## tin dioxide (#62)
DFT-r2SCAN results
lowest optical phonon at the zone centre (negative if imaginary): 33.38 cm⁻¹
mean electronic relative permittivity: 3.798
long-wavelength refractive index (mean over directions): 1.949
lab value: SnO2 (P42/mnm): refractive index = 1.997 (at 589 nm); SnO2 (rutile, P42/mnm): electronic permittivity = 4

## Al4PAsSb2 (#115)
SevenNet-l3i5 (machine-learned potential) results
elastic constant C44: 31.53 GPa
Poisson's ratio (Hill average): 0.311
Vickers hardness (empirical estimate): 3.924 GPa
longitudinal speed of sound in a polycrystal: 5.120 km/s
transverse speed of sound in a polycrystal: 2.681 km/s
elastic Debye temperature: 300.4 K

## SrLiCu2 (#166)
DFT-PBEsol results
elastic constant C33: 71.88 GPa
elastic constant C44: 14.89 GPa
Drude plasma energy (mean over directions): 4.582 eV
Drude plasma energy (in the basal plane): 4.963 eV
Drude plasma energy (along c): 3.705 eV
resistivity times mean free path, ρλ (mean over directions): 16.76 10⁻¹⁶ Ω m²

## Ti2V3Fe (#166)
DFT-HSE06 results
energy of formation: 0.0 eV/atom

## Cu2HgSiSe4 (#121)
GAM results
volume: 25 Å³/atom

## Ti2PtPdGa2 (#187)
DFT-PBEsol results
remark: without LO-TO splitting
top optical phonon: 294 cm-1

## Ta2Co (#140), biaxial ε∥ = -2%, (110) plane
EAM (force field) results
energy relative to the unstrained cell: 10.38 meV/atom
mean in-plane stress, positive in tension: -5.426 GPa

## Si3As4 (#227)
DFT (LDA) results
energy of formation: 0.1 eV/atom

## Sn2Ge2STe2Se (Pm)
DFT-HSE06 results
remark: doubtful: it includes the strain energy of another functional's geometry
energy of mixing from Sn2Ge2SSe3 and Sn2Ge2STe3 in the Pm structure: 17.34 meV/atom

## BeHF (#24), biaxial ε∥ = -3%, (100) plane
DFT-PBEsol results
remark: without LO-TO splitting
top optical phonon: 2003 cm-1

## TiGeO4 (#119), SL with (m, n) = (1, 1)
DFT-r2SCAN results
highest zone-centre vibration of the computed cell: 765.3 cm⁻¹

## LaNiAl2 (#63)
BEEF-vdW results
computed band gap: 0.0 eV

## GdFe2 (#216)
DFT-HSE06 results
computed band gap: 0.0 eV

## CaZn2SSe2 (#119)
PET-OMAD-S (machine-learned potential) results
lowest optical phonon at the zone centre (negative if imaginary): 28.45 cm⁻¹

## Ga4Sb3P (P-43m), -4.5% uniaxial strain along [111]
DFT-PBEsol results
lowest optical phonon at the zone centre (negative if imaginary): 52.27 cm⁻¹

## TiTa2Mo (#225)
rSCAN results
density of states within about 0.2 eV of the Fermi level: 1.443 states/eV per atom
mean Fermi velocity: 4.511 10⁵ m/s